- an isolated pair of neutral Li and Hg atoms, lowest electronic state found: scalar-relativistic r²SCAN highest occupied one-electron energy level at an internuclear separation of 0.125 Å -5.30 eV, highest occupied one-electron energy level at an internuclear separation of 0.15 Å -5.25 eV, highest occupied one-electron energy level at an internuclear separation of 0.2 Å -5.20 eV, highest occupied one-electron energy level at an internuclear separation of 0.25 Å -5.15 eV, highest occupied one-electron energy level at an internuclear separation of 0.3 Å -5.05 eV, highest occupied one-electron energy level at an internuclear separation of 0.35 Å -4.54 eV